Simulation summary

| compound | system | theory | shortest bond from adsorbate N to surface Ru [Å] |
|---|---|---|---|
| NH2 on clean Ru(0001) | coverage 0.99 per nm², intact | RPBE | 2.13 |